C40 chromium disilicide, (0001) surface plane, 6.3 Å thick film
functional: SevenNet-0 (machine-learned potential)
E_surf: 1.70 J m⁻²

mercury(II) sulfide [P6_3mc], (10-10) surface plane, 7.2 Å thick film
functional: PBEsol
E_vac − E_VBM: 5.05 eV
experiment: HgS (phase not stated): ionisation energy = 5.9 eV (photoelectric threshold)

Hf1 Pt1 S1 Se3 [Cm], ultrathin sheet, 4 layers thick
functional: PBE+D3(BJ)
orientationally averaged effective hole mass (harmonic average): 0.446 m_e

dinickel boride [I4/mcm], neutral nickel-on-boron antisite (Ni_{B}), 24-atom simulation cell, B-rich chemical potentials
functional: PBE
ΔEf: 2.85 eV

Nb1 O8 Ta1 V2 [Pm]
functional: LDA
electronic DOS in a window of about ±0.4 eV centered on the Fermi energy: 0.440 states/eV per atom
spin polarisation of the electronic states near the Fermi level: 58.79 %
maximum site-projected spin moment: 1.182 Bohr magnetons
alloy formation enthalpy from the Pmn21 parent compounds VNbO4 and VTaO4: -4.914 meV atom⁻¹

antifluorite dilithium sulfide, neutral interstitial hydrogen atom (H_{i}), 48-atom simulation cell, S-rich chemical potentials
functional: rSCAN
remark: doubtful: it includes the strain energy of another functional's geometry
ΔEf: 2.10 eV

Cd1 Mg1 O8 Zn6 [Imm2]
functional: MACE-MPA-0 (machine-learned potential)
average volume per atom: 13.5 Å³ per atom

dilithium cuprate [Immm], (010) surface plane, 3.7 Å thick film
functional: PBE
remark: doubtful
maximum site-projected spin moment: 0.559 Bohr magnetons

Pb3 S2 Se1 [P-3m1], (11-20) surface plane, 4.2 Å thick film
functional: PBEsol
average nearest-neighbor distance: 2.711 Å
distance between the top and bottom atomic planes of the slab: 2.095 Å
minimum interatomic distance: 2.689 Å

C2 Cd1 O6 Zn1 [R-3], neutral zinc-on-cadmium antisite (Zn_{Cd}), 40 atoms per supercell, pure elements as reference
functional: PBE+D3
remark: doubtful: it includes the strain energy of another functional's geometry
ΔEf: 0.13 eV

M'-YTaO4 [P2/c], (010) surface, 11.1 Å film
functional: PBE
electron affinity (EA): 3.44 eV

rutile (titanium(IV) oxide)
functional: HSEsol
calculated maximum bandgap in the neighbourhood of the Fermi energy: 3.391 eV
calculated E_LUMO − E_HOMO: 3.391 eV
experiment: band gap = 3.0 eV (rutile, bulk)

Hf1 S1 Sn1 Te3 [Pm], neutral tellurium vacancy (V_{Te}) (site 3 of 3), 24 atoms per supercell, pure elements as reference
functional: PET-OMat-S (machine-learned potential)
remark: doubtful: it includes the strain energy of another functional's geometry
ΔEf: 0.59 eV

Bi1 Li4 Nb2 O12 Ta1 [C2]
functional: SevenNet-0 (machine-learned potential)
remark: doubtful: the cell and its end members may not have kept one structure
alloy formation enthalpy from the C2/m parent compounds Li2TaNbO6 and Li2BiNbO6: 12.28 meV atom⁻¹

B2 TiRu [Pm-3m], (110) surface, 6.5 Å film
functional: r2SCAN
remark: doubtful: it includes the strain energy of another functional's geometry
E_surf: 2.84 J m⁻²

dipotassium hexafluorotitanate [P-3m1], (10-10) surface plane, 10.1 Å thick film
functional: PBE
E_surf: 0.17 J m⁻²